Calculated properties

Crystal	Symmetry	Theory	Volume [Å³/atom]
Mg2O3Zn	Cmmm, #65	MACE-MPA-0 (machine-learned potential)	9.8
BaGa2Ni	R-3m, #166	DFT (PBEsol)	21.9